DFT results

r2SCAN meta-GGA predicts that Sc₄TiO₄Se₄ (space group C2/m) has an electron density-of-states effective mass of 0.59 m₀, an effective conduction band density of states (300 K) of 1.2e+19 cm^-3, an E_CB2 − E_CB1 of 1.17 eV, a hole effective mass m_h* of 0.35 m₀, a DOS effective mass m*_DOS (holes) of 1.0 m₀ and a valence band effective density of states N_v at room temperature of 2.5e+19 cm^-3.
r2SCAN+rVV10 predicts that CdZnTe₂ (cadmium zinc telluride) (space group Cm) has an electron density-of-states effective mass of 0.10 m₀, an effective conduction band density of states (300 K) of 8.4e+17 cm^-3, an E_CB2 − E_CB1 of 0.60 eV, a hole effective mass m_h* of 0.50 m₀, a DOS effective mass m*_DOS (holes) of 0.82 m₀ and a valence band effective density of states N_v at room temperature of 1.8e+19 cm^-3.